With Boltzmann equation in r²SCAN+U, we obtain for double perovskite Lu2NiMnO6 a κC/(κP + κC) at T = 300 K (r2SCAN+U phonon BTE) of 5.82 % and an average phonon linewidth-to-frequency ratio at 300 K from the Boltzmann transport equation with r2SCAN+U of 1.76 %.

Calculations on triclinic La3Mo2O10 (P1, triclinic) with Boltzmann equation in r²SCAN+U yield a κC/(κP + κC) at T = 300 K (r2SCAN+U phonon BTE) of 16.85 % and an average phonon linewidth-to-frequency ratio at 300 K from the Boltzmann transport equation with r2SCAN+U of 2.96 %.

With Boltzmann equation in r²SCAN+U, we obtain for double perovskite La2NiTiO6 a κC/(κP + κC) at T = 300 K (r2SCAN+U phonon BTE) of 11.00 % and a mean phonon Γ/ω (r2SCAN+U, 300 K) of 2.9 %.

With Boltzmann equation in r²SCAN+U, we obtain for orthorhombic GdFeO3 (Pnma, orthorhombic) a κC/(κP + κC) at T = 300 K (r2SCAN+U phonon BTE) of 8.11 % and a mean phonon Γ/ω (r2SCAN+U, 300 K) of 2.4 %.